DFT results

1. MgIn<sub>2</sub>Te<sub>2</sub>Se<sub>2</sub> (space group C2): r²SCAN+rVV10 energy separation between the two highest valence bands 0.18 eV
2. Hf<sub>2</sub>MoB<sub>2</sub> (space group P4/mbm): r²SCAN spectral position of the reflectivity minimum 530 nm, reflectivity at the dip 39 %
3. SrIrAl<sub>2</sub> (space group R3m): r²SCAN ⟨V<sub>Bader</sub>⟩(Sr) 21.9 Å3, ⟨V<sub>Bader</sub>⟩(Ir) 45.5 Å3, ⟨V<sub>Bader</sub>⟩(Al) 12.8 Å3
4. Ca2Pt4AlSi3 (space group P-4m2): r²SCAN spectral width of the hyperbolic regime 0.00 eV, mean imaginary part of the interband dielectric function from 800 to 2500 nm 45
5. Ni₈CuB₂ (space group C2/m): r²SCAN theoretical VBM–CBM gap 0.00 eV
6. SrAg (space group Pnma): r²SCAN 4d-projected electron count per Ag site in the occupied bands 9.9, barycentre of the filled part of the Ag 4d band referenced to the Fermi energy -5.02 eV
7. Ga<sub>2</sub>PoS<sub>4</sub> (space group I4/m): r²SCAN Ga–S nearest-neighbor distance 2.30 Å, Po–S nearest-neighbor distance 2.77 Å
8. VPd<sub>6</sub>Bi (space group P4/mmm): r²SCAN 3d-projected local density of states at the Fermi level per eV per vanadium atom 1.73, 4d-projected local density of states at the Fermi level per eV per palladium atom 0.29, 6s-projected local density of states at the Fermi level per eV per bismuth atom 0.016, 6p-projected local density of states at the Fermi level per eV per bismuth atom 0.56